Calculations on a free-standing (110) film of 8 cation layers cut from monoclinic (P21/c) Hf0.5Zr0.5O2 (Hf and Zr in alternate planes, in-plane lattice relaxed, with areas as cut, bare) with r2SCAN+rVV10 (remark: not checked against measurements) yield an average surface M–O_2c bond length of 1.99 Å, an average q_Bader of surface O bound to 2 cations of -1.25 e, an average surface M–O_3c bond length of 2.11 Å and an average q_Bader of surface O bound to 3 cations of -1.31 e.